the transition state for the gas-phase ligand-exchange reaction Ir(CH2CHCH2)(CO)3 + Zn(C2H5)2 → Ir(C2H5)(CO)3 + Zn(CH2CHCH2)(C2H5) (via the spin-singlet route) was studied in ωB97X-D3(BJ), where its d(Ir–C) of the breaking bond equals 2.15 Å, its Mayer bond order of the scissile iridium–carbon bond equals 0.77, its d(Zn–C) of the breaking bond equals 2.00 Å, its Mayer bond order of the scissile zinc–carbon bond equals 0.91, its incipient Ir–C bond distance equals 3.02 Å and its Mayer bond order of the forming Ir-C bond equals 0.08. Within ωB97X-D3(BJ), the ligand redistribution IrF6(g) + Ga(CH3)3(g) → Ir(CH3)F5(g) + Ga(CH3)2F(g) is found to have a length of the newly formed Ir–C bond in the first product of 2.06 Å, a Mayer bond order (MBO) of the newly formed Ir–C bond in the first product of 0.98, a q_Hirshfeld(Ir) in product 1 of 0.80 e, a Ga-F distance (new bond, second product) of 1.78 Å, a Mayer bond order (MBO) of the newly formed Ga–F bond in the second product of 0.93 and a Hirshfeld charge on Ga in the second product of 0.59 e.